HISS run on WSi2C3 (space group Imm2), (010) facet, film thickness 9.6 Å finished: theoretical energy gap = 0.0 eV
GAM run on Sn5HgSe6 (space group C2/m), neutral missing Se atom (VSe) (site 1 of 2), calculated in a cell of 36 atoms finished: mean density of states in a window of roughly ±0.4 eV centred on EF = 0.199 states/eV per atom
r2SCAN meta-GGA run on CaPd2Au10 (space group P-1), neutral missing Au atom (VAu) (10-fold site), calculated in a cell of 26 atoms finished: mean density of states in a window of roughly ±0.4 eV centred on EF = 0.352 states/eV per atom
r2SCAN meta-GGA run on CsI4 (space group P21/c), (001) surface, 5.1 Å film finished: EA = 3.8 eV